Simulation summary

[ωB97X-D3(BJ)] gaseous [CuBr]2, name: copper monobromide dimer: charge on each copper atom by Hirshfeld partitioning = 0.30 e, charge on each bromine atom by Hirshfeld partitioning = -0.30 e